Calculated properties

r²SCAN run on ordered Ga₀.₅Al₀.₅N (R3̄m), 6 GPa finished: volumetric change = -2.173 %
r²SCAN run on In₇N₃Sb₄ (R3), 6 GPa finished: volumetric change = -7.182 %
r²SCAN run on SrCaSb (I4/mmm), 8 GPa finished: volumetric change = -15.27 %
r²SCAN run on ordered Sn₀.₅Ge₀.₅ (R3̄m), 0.5 GPa finished: volumetric change = -0.959 %
r²SCAN run on Al₃PAs₂ (I4̄m2), 3 GPa finished: volumetric change = -3.382 %
r²SCAN run on chalcopyrite zinc silicon diarsenide (I4̄2d), 2 GPa finished: volumetric change = -2.425 %
r²SCAN run on ordered Hg₀.₅Zn₀.₅Se (P4̄m2), 1.5 GPa finished: volumetric change = -2.433 %
r²SCAN run on La₄Ru₄Si₃Ge (I4mm), 0.5 GPa finished: volumetric change = -0.810 %